Calculated properties

1. amorphous InGaZnO4 of low density (5.24 g/cm³), O atom (bonded to 1 In, 1 Ga and 1 Zn; 3.04 Å from the defect) at an O vacancy (charge 0; the missing O was bonded to 1 In and 2 Zn; nearest metals In at 1.7 Å, Zn at 1.7 Å, Zn at 2.9 Å, Ga at 3.1 Å and Ga at 3.3 Å): HSE06 on r2SCAN geometries (remark: such values missed their lab check; a learned potential made the glass) ¹⁷O NMR quadrupolar coupling parameter C_Q 4.30 MHz